First-principles data

| Formula | Case | Method | Remark | Co 2p3/2 binding energy (referenced to the Fermi level, calibrated to one measured line) [eV] |
|---|---|---|---|---|
| adsorbate-free Co (0001) facet | surface Co atom (bonded to 9 Co, and to 2 C and Co of the adsorbate; 0.3 Å above the adsorbate-free surface's top heavy atom) beside the adsorbed product of the step CCTBA → CO* + C11H10Co2O5* (CCTBA dissociates at its Co-C bond), coverage 1.19 × 10¹⁴ cm⁻² | PBEsol ΔSCF on r2SCAN+rVV10 geometries | its lab check passed, but had no case like this; its calibration, in a metal, may not carry over; the product may have lower forms; about the mean of a spin-split line | 778.01 |